DFT-PBEsol gives Ni4CuAl3 [P4/mmm] an atomic volume of 11.5 Å3/atom.